{"compound": "alpha-Al2O3", "space_group": "R-3c, #167", "system": "C substitutional on Al neighboring H in an interstitial position, charge +1, spin 1/2, about C1 symmetry, nucleus: H with 1 O at 0.98 Å, part of the defect, 2.16 Å from the atom with the most spin", "method": "hybrid DFT (HSE06)", "remark": "this charge is never the stable one", "eigenvalue of A(¹H) closest to zero [MHz]": -1.84, "¹H A-tensor principal component of second-largest magnitude [MHz]": -5.82, "largest-magnitude eigenvalue of A(¹H) [MHz]": 8.20}